Calculated properties

At the PBEsol+D3(BJ) level, a (111) slab of antifluorite GeMg2 (space group Fm-3m, cubic) (slab thickness = 11.0 Å) (remark: doubtful: it includes the strain energy of another functional's geometry) shows a surface energy of 0.92 J/m2.

At the r2SCAN level, the (100) surface of Co2Ni3Cu2 (space group I4mm) (4.9 Å film) shows a surface energy of 2.23 J/m2.

According to SevenNet-0 (machine-learned potential), a (110) slab of cubic magnesium sulfide (MgS2) (space group Pa-3, cubic) (slab thickness = 8.6 Å) has a surface energy of 0.62 J/m2.

According to WC, the (100) surface of Lu2Te3 (space group Fddd) (8.4 Å film) (remark: doubtful: it includes the strain energy of another functional's geometry) has a surface energy of 0.77 J/m2.

According to MACE-MPA-0 (machine-learned potential), a (110) slab of cubic MgNbOsGa intermetallic (space group F-43m, cubic) (slab thickness = 6.6 Å) has a surface energy of 1.56 J/m2.

According to HSE12s, the (001) surface of CeRuSn (space group C2/m) (19.2 Å film) (remark: doubtful: it includes the strain energy of another functional's geometry) has a surface energy of 1.15 J/m2.

According to HSEsol, a (100) slab of orthorhombic yttrium silver silicide (YAgSi) (space group Pnma, orthorhombic) (slab thickness = 14.1 Å) (remark: doubtful: it includes the strain energy of another functional's geometry) has a surface energy of 1.62 J/m2.

According to HISS, the (100) surface of EuGa4 (space group I4/mmm) (8.6 Å film) (remark: doubtful: it includes the strain energy of another functional's geometry) has a surface energy of 0.78 J/m2.

At the HISS+SOC level, the (100) surface of IrPt (space group P4/nmm) (6.8 Å film) (remark: doubtful: it includes the strain energy of another functional's geometry) shows a surface energy of 2.69 J/m2.

According to optB88-vdW, a (11-20) slab of hexagonal ZrAuGa intermetallic (space group P-6m2, hexagonal) (slab thickness = 6.5 Å) (remark: doubtful: it includes the strain energy of another functional's geometry) has a surface energy of 1.73 J/m2.

At the HSE12s+SOC level, a (100) slab of orthorhombic tantalum tungsten oxide (TaWO4) (space group Pmn21, orthorhombic) (slab thickness = 8.3 Å) (remark: doubtful: it includes the strain energy of another functional's geometry) shows a surface energy of 1.31 J/m2.

At the PET-OMAD-S (machine-learned potential) level, the (11-20) surface of Ba2NH (space group P-3m1) (3.9 Å film) shows a surface energy of 0.31 J/m2.

At the PET-MAD-S 1.6 (machine-learned potential) level, a (11-20) slab of rhombohedral GeLaSeY (space group R3m, rhombohedral) (slab thickness = 6.3 Å) shows a surface energy of 1.28 J/m2.

At the r2SCAN level, a (111) slab of L12 Al3Zr (slab thickness = 7.1 Å) shows a surface energy of 1.24 J/m2.

According to PBEsol+SOC, a (001) slab of cubic cobalt indium sulfide (Co4InS8) (space group F-43m, cubic) (slab thickness = 4.8 Å) has a surface energy of 0.37 J/m2.

According to LDA, a (010) slab of orthorhombic Ti2AgAl3 intermetallic (space group Cmmm, orthorhombic) (slab thickness = 12.4 Å) (remark: doubtful: it includes the strain energy of another functional's geometry) has a surface energy of 2.11 J/m2.